DFT results

Crystal & Space group & Functional & ΔE$_f$ [eV atom⁻¹] \\
\hline
AgTeSe & P$\bar{3}$m1 & r2SCAN+rVV10 & 0.01 \\